Simulation summary

Ba8HfTi7O24 (I4mm) was studied in r2SCAN with the gap of HSE06, with independent particles, where its largest principal refractive index at 532 nm equals 2.32. Within r2SCAN with the gap of HSE06, with independent particles, monoclinic PbTa2O6 (C2/c, monoclinic) is found to have a largest principal refractive index at 532 nm of 2.41. Within r2SCAN with the gap of HSE06, with independent particles, trigonal LiCaMgAsTe (P3m1, trigonal) is found to have a largest principal refractive index at 532 nm of 2.96. orthorhombic ordered Sc0.5Ga0.5N (Pna21, orthorhombic) was studied in r2SCAN with the gap of HSE06, with independent particles, where its largest principal refractive index at 532 nm equals 2.43.